Within r2SCAN+rVV10, the (11-20) surface of HfCu2 [P6/mmm] (10.6 Å film) is found to have a density of states within about 0.2 eV of the Fermi level of 0.717 states/eV per atom.